Computed values

We ran BEEF-vdW on Cd2Hg2SeSTe2 in Pm and found that its formation energy is -0.27 eV/atom.